compound, system, functional, remark, binding energy (positive if bound) relative to interstitial H 4.1 Å into the amorphous SiO2 (Fermi level at mid-gap of amorphous InGaZnO4) [eV]
V_O with added H near the a-SiO2/a-InGaZnO4 interface, "in the amorphous SiO2, 1.5 Å away from interface 2", DFT-r2SCAN, "one site in one model; includes a wider rearrangement of the stack; an unsure charge correction; the passivant doesn't stay bonded at the defect; binding against interstitial H probably comes from the glass's unlike sites, not an attraction; not checked against measurements", 0.97